- Lu2O2Se (P63/mmc), (11-20) surface, 7.4 Å film: vdW-DF-cx ionization energy 4.91 eV
- (11-20) TlRuF6 surface (No. 166), 7.7 Å thick: HSE06 hybrid DFT ionization energy 9.51 eV
- (11-20) BiLi2RbCl6 surface (No. 148), 9.9 Å thick: DFT (PBEsol) (remark: doubtful: the cell's symmetry or starting geometry may have kept it from a lower structure) ionization energy 6.99 eV
- (100) Al3In2P2As3 surface (No. 5), 18.2 Å thick: r2SCAN meta-GGA ionization energy 4.89 eV
- In2MnTeO8 (Cmmm), (010) surface, 10.4 Å film: r2SCAN meta-GGA ionization energy 7.44 eV
- (11-20) KTe surface (No. 194), 13.9 Å thick: r2SCAN meta-GGA ionization energy 3.97 eV
- CsRbCaCl4 (I4mm), (100) surface, 5.3 Å film: GAM ionization energy 6.34 eV
- TlCaI3, atomically thin sheet: DFT (PBEsol) ionization energy 5.89 eV
- InAlPSb (R3m), (11-20) surface, 8.4 Å film: r2SCAN+rVV10 ionization energy 5.14 eV
- monoclinic GeO2 (P21/c), (001) surface, 9.6 Å film: DFT-LDA ionization energy 7.93 eV
- (100) Al2In3PAs4 surface (No. 44), 4.1 Å thick: HSE06 hybrid DFT ionization energy 5.70 eV
- (100) Tl2CaI4 surface (No. 12), 13.0 Å thick: r2SCAN meta-GGA (remark: doubtful: the cells may differ in a second way, such as a distortion that only some of them made, so their differences needn't come from the stated change) ionization energy 6.12 eV
- CsVI3 (P63/mmc), (10-10) surface, 13.8 Å film: HSE06 hybrid DFT (remark: not the ground state) ionization energy 5.09 eV
- (010) CoCa2TeO6 surface (No. 14), 8.4 Å thick: r2SCAN+rVV10 ionization energy 5.46 eV
- Fe2Nb2O7 (C2/m), (010) surface, 8.1 Å film: DFT (PBEsol) ionization energy 5.16 eV
- YSiTe3 (No. 162), atomically thin sheet, 1 ML: r2SCAN+D3(BJ) ionization energy 5.94 eV